{"formula": "ZrZn₃", "sg": "P6₃/mmc", "xc": "r2SCAN", "phonon-limited basal-plane resistivity at 300 K [μΩ-cm]": 31.80, "phonon-limited resistivity along the c axis at 300 K [μΩ-cm]": 35.70, "electron-phonon coupling constant λ": 0.467, "electronic MFP λe (T = 300 K) [nm]": 5.314}
{"formula": "ZrSiC₂", "sg": "Cm", "xc": "PBEsol on HSE06 bands + spin-orbit coupling", "remark": "doubtful", "directionally averaged electron mobility at 300 K [cm² V⁻¹ s⁻¹]": 194.8, "300 K hole mobility μp, avg. over crystal directions [cm² V⁻¹ s⁻¹]": 26.66}
{"formula": "LiMgTeI", "sg": "R3m", "xc": "PBEsol", "minimum optical phonon frequency ω_min at the Γ point (imaginary modes negative) [cm⁻¹]": 32.39, "lattice thermal conductivity (κxx + κyy + κzz)/3 at 300 K [W m-1 K-1]": 3.035, "κL (⊥ c, 300 K) [W m-1 K-1]": 3.388, "phonon thermal conductivity along the c-axis at 300 K [W m-1 K-1]": 2.329, "average κL at 300 K (isotopically pure) [W m-1 K-1]": 3.059}
{"formula": "Cd₅SSe₃Te", "sg": "R3m", "case": "uniaxial strain ∥ [112̄0]: +1.2%", "xc": "HSE06", "calculated VBM–CBM gap [eV]": 0.77}
{"formula": "Mg₂CdZnSe₄", "sg": "I4̄2m", "xc": "r²SCAN+D3(BJ)", "electron effective mass m* [m0]": 0.17}
{"formula": "RbHgScF₆", "sg": "P312", "xc": "HISS+SOC", "electron effective mass m* [m0]": 0.86}
{"formula": "In5PAs4", "sg": "I-4m2", "case": "-1.2% biaxial strain in the (001) plane", "xc": "LDA", "energy difference ΔE with respect to the unstrained lattice [meV/atom]": 1.984, "half-trace of the in-plane stress tensor (compression negative) [GPa]": -1.000}
{"formula": "Mg₂Mn₂SiGe", "sg": "Imma", "xc": "rev-vdW-DF2", "remark": "not the ground state", "magnetization M [Bohr magnetons per atom]": 0.59}